Simulation summary

Formula & Space group & Method & Remark & Theoretical band gap [eV] \\
\hline
pyrophanite (MnTiO3) & - & hybrid DFT (HSE06) & not the ground state & 3.1 \\
monoclinic TaScPb2S6 & C2/m, no. 12 & PBE0 & - & 2.0 \\